Computed values

At the GGA-PBE level, aluminum orthotantalate (AlTaO4) (P2/c) (at 3 GPa) (remark: doubtful: it includes the strain energy of another functional's geometry) shows a relative enthalpy ΔH vs. the P-4m2 polymorph of -191.9 meV/atom.